{"compound": "BaSrCu2O4", "space_group": "Amm2", "method": "r²SCAN and HSE06", "elastic constant (C44) [GPa]": 15.3, "elastic constant (C55) [GPa]": 63.1, "elastic constant (C66) [GPa]": 35.3}
{"compound": "GeSb4Te4", "space_group": "P-3m1", "method": "r²SCAN+rVV10", "volume [Å³ per atom]": 30.8}